HISS run on C on Si's site near the interface of SiO2 on the polar faces of 4H-SiC, 0.8 Å into the 4H-SiC from interface 1, the Si face, (0001), of 4H-SiC against SiO2, at a site bonded to 3 C + 1 O (remark: one site in one model; includes a wider rearrangement of the stack; the same calculation in HSE06 missed its lab check) finished: E(+2/0) − EV in terms of the 4H-SiC valence band edge = 0.85 eV